Within r2SCAN, Cs₂MnH₆ in #186 is found to have a site moments (Mn) of 2.38 μB. La₂Zn₅Ga₃ in #72 was studied in r2SCAN, where its states at the Fermi level equals 0.28 per eV per atom. Within r2SCAN+U, TlCuGaF6 in C2 is found to have a sizes of spin moments (with spin-orbit coupling, Cu) of 0.81 μB and a net spin moment (with spin-orbit coupling) of 1.00 μB per formula unit. La₂Fe₂Al in #127 was studied in r2SCAN, where its net magnetic moment equals 0.80 μB/atom.